The (101) face of In₄Sc₄Y₅ (space group I4/m) (4.4 Å slab) was studied in DFT-PBEsol, where its density of states within about 0.2 eV of the Fermi energy equals 1.076 states/eV per atom.

The neutral point defect v_Sn in Bi₄Sn₂In₅ (space group P2/m) (pure-element reservoirs, 33-atom supercell) was studied in vdW-DF3-opt2 (remark: doubtful: it includes the strain energy of another functional's geometry), where its formation energy E_f equals 0.05 eV.

Within DFT-HSE06, the point defect Mg_Zn (site 3 of 3) in Zn₉Ca₂Sr (space group C2/m) (site fraction 1/27) is found to have a density of states within about 0.4 eV of the Fermi energy of 0.372 states/eV per atom.

Within DFT-PBEsol, a neutral Br vacancy (site 1 of 2) in NaAg2SbBr6 (space group R3) (30-atom cell, from the pure elements) is found to have a formation energy E_f of 2.48 eV.

Ta2Mo5 (space group R-3m) was studied in PET-OMat-S (machine-learned potential), where its mean atomic volume equals 16.4 Å³ per atom.

Within DFT-HSE06, ZnMg₃Cu₄Au (space group Fmm2) is found to have a density of states within about 0.4 eV of the Fermi energy of 0.245 states/eV per atom and a ΔE_mix vs. I4/mmm AuCu₄Zn₄ and I4/mmm AuCu₄Mg₄ of -9.772 meV/atom.

The neutral point defect v_Au (site 3 of 5) in Au₅Ta (space group Amm2) (36-atom simulation cell) was studied in DFT-r2SCAN, where its density of states within about 0.4 eV of the Fermi energy equals 0.486 states/eV per atom.

La2Ni4AuSb3 (space group P-4m2) was studied in DFT-r2SCAN, where its density of states within about 0.4 eV of the Fermi energy equals 0.548 states/eV per atom.

Within DFT-r2SCAN, the neutral point defect Ir_Ti (next to 5 Ir and 7 Ti) in Ir₃Ti₄ (space group P6₃/m) (28-atom simulation cell) is found to have a density of states within about 0.4 eV of the Fermi energy of 0.618 states/eV per atom.

Within DFT-r2SCAN, the (001) face of AlSiP₃ (space group Pnma) (9.1 Å slab) is found to have a computed minimum direct band gap of 0.757 eV.

The (010) surface of NbVMo2B4 (space group Amm2) (7.9 Å film) was studied in DFT-PBEsol, where its surface energy σ equals 4.29 J m-2.

Within vdW-DF-C09, the (112̄0) face of AlCu₅AgPt (space group R3m) (8.3 Å slab) (remark: doubtful: it includes the strain energy of another functional's geometry) is found to have a surface energy σ of 1.92 J m-2.